Calculated properties

With hybrid DFT (HSE06), we obtain for a freestanding sheet of CrBr2Cl (remark: doubtful: it includes the strain energy of another functional's geometry) a mixing enthalpy ΔH_mix with respect to CrCl3 and CrBr3 in the same 2D structure of 3.359 meV per atom.